First-principles data

We ran RPBE on r2SCAN+rVV10 geometries on the short-circuited ZrN(111)/Pca2_1-Hf0.5Zr0.5O2(001)/ZrN(111) heterostructure with each electrode terminated by its Zr plane (8 cation layers, ordered alloy, rock-salt ZrN strained to match the film, abrupt interfaces, single domain, polarization referenced to cubic fluorite) (remark: the same calculation in HSE06 missed its lab check; the electrode is strained by up to 6.7%; a band edge is near the Fermi level in r2SCAN+rVV10, so carriers may spill into the film) and found that its E_C − E_F at the interface that the polarisation points away from is 0.76 eV, its n-type Schottky barrier with polarisation pointing towards the interface is 0.15 eV, its p-type SBH (polarization away from the interface) is 3.37 eV and its p-type SBH (polarization into the interface) is 3.98 eV.

We ran ωB97M-V/SMD//B3LYP-D4 on the aqueous cleavage of the B-N bond of B(OH)2-NHB(NH2)2 (a cluster model of boron nitride) by HF with H3O⁺ (3 additional explicit water molecules, 1 M preassociated etchant, associative pathway) (remark: this method missed its lab check) and found that its free energy of the product complex with respect to the isolated reactants at 25 °C is -48.8 kJ mol⁻¹.

We ran hybrid DFT (HSE06) on N replacing O near the interface of an amorphous Al2O3 layer on amorphous InGaZn4O7 (6.4 angstroms inside the InGaZn4O7 (amorphous) from interface 1) (remark: one site in one model; includes a wider rearrangement of the stack; this method missed its lab check) and found that its (+3/+2) charge transition level above the VBM of amorphous InGaZn4O7 is 1.21 eV.

We ran r2SCAN+rVV10 on individual Nb atom on a free-standing 1H-MoS2 membrane with a defect cut from its upper face by removing one Mo and three S atoms bonded to it (landing site when arriving from above) (remark: this method missed its lab check) and found that its height relative to the layer mid-plane (negative below) is 0.31 Å.

When the gas-phase reaction WOBr → WO + Br is calculated with ωB97M-V//PBE0-D3(BJ) (remark: not checked against measurements; spin-orbit coupling is treated only roughly; a ground state's spin is unsure), the heat of reaction, ΔH, at 298 K is 362.1 kJ mol⁻¹.

When an extra Li atom in amorphous Al2SiO5 (charge +1, mean over cells) is calculated with HSE06 on r2SCAN geometries (remark: not checked against measurements; a learned potential made the glass), the migration barrier over 10 Å from the lowest-energy site is 1.44 eV.

When gaseous YI3 (name: yttrium triiodide) is calculated with CCSD(T)//ωB97X-D3(BJ) (remark: not checked against measurements; probably a little low, as the bonds to iodine come out too short), the electron affinity at the fixed neutral geometry is 1.63 eV and the anion VDE is 1.82 eV.

We ran transition-state theory on optB88-vdW//r2SCAN+rVV10 on the reaction Mo(NMe2)4 → Mo(NMe2)3* + NMe2* (Mo(NMe2)4 = tetrakis(dimethylamido)molybdenum) at a full inhibitor layer of butanethiol (bound by BuSH → C4H9* + S* + ½ H2; 2.7 per nm²) on bare W(110) (1.48 nm² cell, gas at 10 Pa) (remark: not checked against measurements; an unconfirmed saddle; the inhibitors move aside, over an unknown barrier; with estimated vibrations) and found that its common logarithm of the forward reaction rate coefficient (per second, from the adsorbed state) at 250 °C is -4.6.

We ran DD-RSH-CAM on an interstitial Si atom (Si_i) in zinc-blende aluminum phosphide (space group F-43m) (remark: a lower state may be missing; the guest may have taken a host atom's site; this method missed its lab check) and found that its (2+/4+) level relative to the valence band maximum is 0.70 eV and its (2+/4+) level's depth below the conduction band minimum is 1.79 eV.

We ran ωB97M-V//ωB97X-D3(BJ) on the reaction B2Cl4⁺(g) → BCl2BCl⁺(g) + Cl(g) (parent molecule: diboron tetrachloride) (remark: not checked against measurements) and found that its E_diss at 0 K is 2.33 eV.

When the reaction cyclo[CH(Si)CHCHCHCH]* → (Cp)* + Si* on Si-terminated IrSi(011) (axes b < a < c) is calculated with rev-vdW-DF2 (remark: not checked against measurements), the reaction energy with each species adsorbed separately is 0.07 eV.

When Ru substituting for C (RuC) in WC (tungsten carbide) (space group P-6m2) (rich limits from the elemental reference phases or the onset of spontaneous vacancy formation, neglecting secondary compound phases) is calculated with optB86b-vdW on r2SCAN geometries (remark: not checked against measurements), the solution energy of Ru under W-rich conditions, relative to bulk Ru is 7.30 eV and the solution energy of Ru under C-rich conditions, relative to bulk Ru is 7.79 eV.

We ran PBE0-D3(BJ)//ωB97X-D3(BJ) on the gas-phase dissociative electron attachment e⁻ + SiH(NsBu2) → Si(NsBu2) + H⁻ (remark: not checked against measurements) and found that its thermochemical reaction threshold ΔE(0 K) is 2.49 eV.

We ran rev-vdW-DF2//r2SCAN+rVV10 on bis(diethylamino)silane adsorbed on amorphous Si3N4 with 4.3 NH2 and 4.3 NH per nm² (2.33 nm² cell) (remark: not checked against measurements; one patch of a glass that a learned potential made; the slab has a lower form) and found that its adsorption energy for molecular (undissociated) adsorption, negative if favorable is -0.81 eV.

When one NO molecule in amorphous SiOCN with 11 at.% H (Si40O40N18C10H14 model) is calculated with transition-state theory on r2SCAN on r2SCAN+rVV10 geometries (remark: not checked against measurements; the glass is a bond-switching model; the search can miss sites where the gas takes an electron or reacts; may hold only below about 10^5 Pa; uncertain by an order of magnitude or more; a real film may be far more permeable; in some cells the top is approximate, as no saddle converged, or the gas only turns or shifts at the saddle), the log10 permeability in mol/(m s Pa) at 25 °C (dilute-gas limit, median of 5 cells) is -27.2.

We ran HISS on interstitial Cd in diamond cubic Si (space group Fd-3m) (net spin 1 μB at charge +1 and 0 μB at charge 0, in a metastable form at charge 0) (remark: one charge is never the lowest (negative U); such values missed their lab check) and found that its vertical emission energy for recombination of a conduction band electron with the defect in charge state +1 is 0.23 eV, its optical ionization energy (vertical) for electron detrapping from charge 0 is 0.24 eV, its E_em for hole capture at q = 0 (vertical, if radiative) is 1.17 eV and its vertical optical ionization energy, hole to the valence band, initial charge state +1 is 1.19 eV.